DFT results

At the GGA-PBEsol level, Ta₂WRu (P4/mmm) (uniaxial strain ∥ [110]: -3%) shows a density of states N(E) averaged over approximately EF ± 0.2 eV of 0.431 states/eV per atom, a strain energy of 13.22 meV per atom and an applied uniaxial stress (σ > 0 for tension) of -8.793 GPa.